DFT results

According to DFT-r2SCAN, the 193Ir Mössbauer spectrum of Mn5Ir (space group Cmmm) has a quadrupole splitting (Ir) of -1.02 mm/s, a field gradient Vzz (Ir) of -6.61 ×10²¹ V/m² and a field gradient's asymmetry (Ir) of 0.17.
At the DFT-r2SCAN level, Ra3Tc2O9 (space group R-3m) shows a Curie temperature of 193 K.
At the DFT-r2SCAN level, ZnBeSe2 (space group Pmc21) shows a hole polaron mass of 0.69 m_e.
At the r2SCAN with spin–orbit coupling level, Ni9PdSb2 (space group P4/mmm) shows a magnetic anisotropy constant of 0.25 MJ/m³ and a magnetic anisotropy energy of 0.046 meV per magnetic atom.
At the r2SCAN with spin–orbit coupling level, Mn2PdPt5 (space group Pbam) shows an orbital moments (spins along a, Mn) of 0.019 μB, an orbital moments (spins along a, Pd) of 0.005 μB, an orbital moments (spins along b, Mn) of 0.019 μB and an orbital moments (spins along b, Pd) of 0.004 μB.
At the DFT-r2SCAN level, the 197Au Mössbauer spectrum of Pd4AuZn5 (space group P4/mmm) shows a quadrupole splitting (Au) of 0.99 mm/s, a field gradient Vzz (Au) of 9.31 ×10²¹ V/m² and a field gradient's asymmetry (Au) of 0.00.
According to DFT-r2SCAN, 189Os Mössbauer spectroscopy of Tm4Os7Ge6 (space group Im-3m) has a mean isomer shift against a source of ¹⁸⁹Ir of 0.06 mm/s.
At the DFT-HSE06 level, a-S66.4Sb16Se17.6 (remark: a learned potential made the glass; the network and its density may be an artifact of the potential) shows a theoretical gap without tail states of 2.534 eV.
At the r2SCAN with spin–orbit coupling level, LaCuSi (space group P63/mmc) (remark: The undoped crystal's own electrons and holes change the coefficient by 10 μV/K or more up to 10²¹ per cm³ at 300 K, up to 10²¹ at 600 K and up to 10²¹ at 900 K, and the second set's often at heavier doping and lower temperature too. Those values, of which some even have their sign reversed, hang on the overlap, and on giving electrons and holes the same relaxation time. r2SCAN can close a real gap. HSE06 gives these bands no gap) shows a undoped Seebeck coefficient (300 K) of -9 μV/K, a undoped Seebeck coefficient (600 K) of -15 μV/K and a undoped Seebeck coefficient (900 K) of -16 μV/K.
At the r2SCAN with spin–orbit coupling level, MnNiAs (space group P-62m) shows an orbital moments (spins along c, Mn) of 0.012 μB, an orbital moments (spins along c, Ni) of 0.022 μB, an orbital moments (spins along a, Mn) of 0.012 μB and an orbital moments (spins along a, Ni) of 0.012 μB.
According to r2SCAN+rVV10, MgSnAsP (space group Cc) has a rms displacement along one axis at 298 K (Mg) of 0.117 Å, a rms displacement along one axis at 298 K (Sn) of 0.100 Å, a rms displacement along one axis at 298 K (As) of 0.103 Å and a rms displacement along one axis at 298 K (P) of 0.102 Å.
According to DFT-r2SCAN, TiV2Pt (space group P42/mmc) has a field gradient Vzz (Pt) of -3.40 ×10²¹ V/m² and a field gradient's asymmetry (Pt) of 0.92.
At the DFT-HSE06 level, a vacancy on the Ti sublattice (V_Ti) in CaTi2O5 (space group Pbam) (reduced coordinates (0, 0, 0.24), position 4e) (remark: further charges may be stable) shows a transition level above valence band (+4/+3) of 0.32 eV.
According to DFT-r2SCAN, EuPdPtAl2 (space group P4/nmm) has a field gradient Vzz (Pt) of 5.19 ×10²¹ V/m² and a field gradient's asymmetry (Pt) of 0.74.
At the r2SCAN+rVV10 with HSE06 band edges level, trigonal BaMg2Bi2(10-11) grown on tetragonal PtS(110) (remark: this method missed its lab check) shows a conduction offset (film less substrate) of 0.19 eV.
According to r2SCAN+U, Ni2P5O16 (space group P2/c) has an elastic constant (C55) of 38.3 GPa, an elastic constant (C66) of 42.2 GPa, an elastic constant (C15) of 1.4 GPa and an elastic constant (C25) of -1.2 GPa.
At the DFT-r2SCAN level, Rb2MgNiH6 (space group P-3m1) shows an energy above hull of 39 meV/atom.
According to r2SCAN+rVV10, La6Ir2Te3Se (space group C2/m) has a field gradient Vzz (Ir) of 15.0 ×10²¹ V/m², a field gradient's asymmetry (Ir) of 0.51, a quadrupole coupling size (Ir) of 297 MHz and a highest NQR line (Ir) of 155 MHz.
According to DFT-r2SCAN, LaPt2Ge (space group Pnma) has a field gradient Vzz (Pt) of -21.9 ×10²¹ V/m² and a field gradient's asymmetry (Pt) of 0.68.
According to DFT-r2SCAN, CsRbIrF6 (space group P312) has a sizes of spin moments (with spin-orbit coupling, Ir) of 0.07 μB and a net spin moment (with spin-orbit coupling) of 0.15 μB per formula unit.
At the DFT-r2SCAN level, MgPt4Ge2 (space group P42/mnm) shows a field gradient Vzz (Pt) of -10.4 ×10²¹ V/m² and a field gradient's asymmetry (Pt) of 0.15.
According to DFT-HSE06, a Cl dopant on an O site (Cl_O) in ZnPt3O6 (space group Cmmm) (4j site at (0, 0.15, 0.5)) (remark: further charges may be stable) has a transition level above valence band (+1/-1) of 1.01 eV and a transition level below conduction band (+1/-1) of 0.21 eV.
According to r2SCAN+rVV10, BaAg2SiSe4 (space group I222) has a rms displacement along one axis at 0 K (Ag) of 0.055 Å, a rms displacement along one axis at 0 K (Ba) of 0.042 Å, a rms displacement along one axis at 0 K (Si) of 0.049 Å and a rms displacement along one axis at 0 K (Se) of 0.046 Å.
At the r2SCAN with HSE06 band edges level, a La antisite on the In site (La_In) in orthorhombic lanthanum indate (under the most favorable growth conditions for the defect) shows a formation energy with Fermi level at valence band top (charge +1) of 0.78 eV.